Simulation summary

r2SCAN+D3(BJ)-ATM predicts that a two-dimensional structure of TiSTe (in the HfSTe lattice) (remark: doubtful) has an ionization potential of 5.17 eV.